OH-terminated amorphous SiO2 (4.1 OH nm⁻²), intact adsorbed Hf(OiPr)4, surface coverage 0.34 nm⁻²; r²SCAN on r²SCAN+rVV10 geometries (remark: one small patch, and a learned potential made the glass; the surface is metastable, as it has a lower form; at best metastable, as a reacted form is lower); adsorbate-induced vacuum level shift relative to the adsorbate-free surface: -0.18 eV
CdF2(111), reaction Cd(Me2amd)* + F* + H(Me2amd)(g) → Cd(Me2amd)2* + HF(g) (Me2amd = N,N'-dimethylacetamidinate) at a top Cd atom (originally bonded to 7 F), 1.50 nm² cell; ωB97M-V//r²SCAN+rVV10 (remark: not checked against measurements; a state may be metastable); reaction energy ΔE for taking up the ligand: 0.13 eV
an O vacancy near the interface of HfO2 on Ge(001), 0.4 Å into the amorphous HfO2 from interface 1, the upper (001) face of Ge against HfO2, at a site bonded to 2 Ge + 1 Hf; HSE (remark: one site in one model; one charge is only metastable; this method missed its lab check; includes rebonding); ΔQ = (Σ mi ΔR_i²)^½ between charge states 0 and -2: 26.2 amu^½ Å
individual Bi atom on an uncovered AlN(10-10) substrate; GGA-PBEsol (remark: the same calculation in r2SCAN+rVV10 missed its lab check on barriers); hopping barrier along the easiest diffusion direction: 0.441 eV; hopping diffusion barrier E_hop along the next-easiest direction after the easiest: 1.474 eV
the reaction Al(CH3CH(CH2)CH3)3F* + RuF4* → Al(CH3CH(CH2)CH3)2F* + Ru(CH3CH(CH2)CH3)F4* on Al/Ru-terminated RuAl(110); RPBE//rev-vdW-DF2 (remark: the barrier may be too low, as DFT didn't follow the whole path); ΔE‡ from the separately adsorbed reactants: 0.74 eV
O dangling bond (backed by two Al) with F in place of the O near the interface of amorphous Al2O3 on monolayer MoS2, d_int = 2.1 Å (in a-Al2O3, from interface #2); HISS (remark: one site in one model; shallow levels aren't counted); stable net charge for a Fermi energy anywhere between the band edges of the MoS2 monolayer: 0.00 e
the reaction Si3H8* → SiH3SiHSiH3* + H* on Si-terminated CoSi2(111) precovered with 3.6 CO per nm², 1.12 nm² cell; optB88-vdW//rev-vdW-DF2 (remark: not checked against measurements; an adsorbed state may be short-lived); ΔE of reaction with adsorbates at infinite separation: -0.51 eV
ordered Hf0.5Zr0.5O2 in #7, Sr_Hf–W_Hf pair, ordered alloy, lowest-energy configuration for each charge state; HSE (remark: the supercell may bias an open shell's anisotropy; its two charges lie on unlike sites or axes; not checked against measurements); (-1/-2) charge transition level above the VBM at -1.5% hydrostatic volume change: 3.987 eV; (-1/-2) charge transition level above the VBM at +1.5% hydrostatic volume change: 3.889 eV; defect level E(-1/-2) − Ev, (001) biaxial strain of -2%: 4.028 eV; (-1/-2) charge transition level above the VBM at -1% strain under uniaxial stress along [100]: 3.926 eV; (-1/-2) charge transition level above the VBM at +1% strain under uniaxial stress along [100]: 3.937 eV